Calculations on the reaction N-H* + RuCp2 → N-Ru(C5H5)* + CpH (RuCp2 = bis(cyclopentadienyl)ruthenium) on TiN(111) fully covered by NH groups sitting where the next N atoms would be (in-plane cell area 0.93 nm², pressure of the gas 10 Pa) with transition-state theory on optB88-vdW//r²SCAN+rVV10 (remark: r2SCAN+rVV10 missed its lab check on sticking probabilities) yield an Arrhenius activation energy for reaction from the adsorbed state (250 °C) of 2.84 eV, a log10 of the forward rate constant from the adsorbed state (s⁻¹) at 250 °C of -13.7, a base-10 logarithm of the reverse rate coefficient in s⁻¹ at 250 °C of 7.1 and a log10 of the fraction of impinging molecules that react at 250 °C of -24.5.
With transition-state theory on HSE06-D3(BJ)//r²SCAN+rVV10, we obtain for the reaction F* + MoOCl4 → Cl* + MoOFCl3 on F-terminated amorphous HfO2 (6.7 F nm⁻²) (in-plane cell area 1.19 nm², pressure of the gas 10 Pa) (remark: r2SCAN+rVV10 missed its lab check on sticking probabilities; one patch of a glass that a learned potential made; the slab has a lower form; with estimated vibrations) an Arrhenius activation energy for reaction from the adsorbed state (250 °C) of 1.27 eV, a log10 of the forward rate constant from the adsorbed state (s⁻¹) at 250 °C of 0.6, a base-10 logarithm of the reverse rate coefficient in s⁻¹ at 250 °C of 2.8 and a log10 of the fraction of impinging molecules that react at 250 °C of -1.3.
Calculations on the reaction HfCp(NMe2)3 → C11H22HfN3* + H* (by C-H scission; HfCp(NMe2)3 = (cyclopentadienyl)tris(dimethylamido)hafnium) at a full inhibitor layer of thiophene (bound by thiophene → C4H3S* + ½ H2; 4.7 per nm²), less one molecule per cell, on bare Cu(111) (1.48 nm² cell, gas at 10 Pa) with transition-state theory on r²SCAN+rVV10 (remark: not checked against measurements; with estimated vibrations) yield an Arrhenius activation energy for reaction from the adsorbed state (250 °C) of 0.87 eV, a log10 of the attempt frequency for reaction from the adsorbed state in s⁻¹ at 250 °C of 12.7, a log10 of the forward rate constant from the adsorbed state (s⁻¹) at 250 °C of 4.3 and a log10 of the fraction of impinging molecules that react at 250 °C of -7.7.
Calculations on the reaction Ru(tmm)(CO)3 → Ru(tmm)(CO)2* + CO* (Ru(tmm)(CO)3 = tricarbonyl(trimethylenemethane)ruthenium) at a full inhibitor layer of (dimethylamino)trimethylsilane (bound by SiMe3(NMe2) → SiC3H9* + C2H6N*; 1.1 per nm²), less one molecule per cell, on (2×2) oxygen-covered Ru(0001) surface (¼ ML in threefold hcp sites) (in-plane cell area 1.76 nm², pressure of the gas 10 Pa) with transition-state theory on optB88-vdW//r²SCAN+rVV10 (remark: not checked against measurements; with estimated vibrations) yield an Arrhenius activation energy for reaction from the adsorbed state (250 °C) of 0.28 eV, a log10 of the forward rate constant from the adsorbed state (s⁻¹) at 250 °C of 10.4, a base-10 logarithm of the reverse rate coefficient in s⁻¹ at 250 °C of 6.5 and a log10 of the forward rate per site in s⁻¹ at 250 °C, ignoring the reverse reaction of 4.2.